Calculated properties

Crystal	Symmetry	Case	Method	Remark	Result
CrFe2Ni5	I4/mmm	-	PBEsol	doubtful	lowest zone-center optical phonon frequency (negative if imaginary) 125.3 cm-1
ordered Zr0.5Hf0.5O2	#47	-	r²SCAN	-	mean atomic volume 12.6 Å^3/atom
InSiO3	#162	-3% uniaxial strain along [1-100], other dimensions held	r²SCAN	-	hole effective mass (harmonic mean over directions) 0.992 mₑ; strain energy Es 10.69 meV per atom; uniaxial normal stress (compression negative) -8.148 GPa
Ag4Cu5	#139	-	EAM (force field)	doubtful: it relaxed to a cell whose proportions differ from the given one's by over 8%	compression modulus 116 GPa